Computed values

- gas-phase ion-pair formation e⁻ + ZrCl3(NMe2) → ZrCl2(NMe2)⁺ + Cl⁻ + e⁻: r2SCAN-D4//ωB97X-D3(BJ) (remark: not checked against measurements) E_th (thermochemical, 0 K) 8.22 eV
- Y3Cu4Si4 [Immm], r²SCAN geometry, a < b < c setting: LAK + Boltzmann transport with a constant relaxation time (remark: the same calculation in r2SCAN missed its lab check on Hall coefficients for a constant mean free path; so anisotropic that a polycrystal's value can lie far from the mean) normal Hall coefficient at 295 K (low field along a, negative for n-type conduction) 3.95 ×10⁻¹⁰ m³/C, ordinary R_H (B ∥ b, B → 0, 295 K) 1.17 ×10⁻¹⁰ m³/C, 295 K low-field ordinary Hall coefficient (B along c, electrons negative, holes positive) 9.64 ×10⁻¹⁰ m³/C, orientationally averaged weak-field ordinary Hall coefficient at 295 K 4.92 ×10⁻¹⁰ m³/C